DFT results

With r²SCAN+rVV10, we obtain for the reaction HfCl4 → HfCl3* + Cl* at a full inhibitor layer of 3-hexyne (bound by hexyne → C6H9* + ½ H2; 3.0 per nm²), less one molecule per cell, on bare (111) face of platinum (lateral cell area: 1.67 nm²) a Bader charge of the reacting Pt atom at the transition state of 0.08 e, a Bader charge of the reacting Hf atom at the transition state of 2.29 e and a Bader charge of the reacting Cl atom at the transition state of -0.46 e.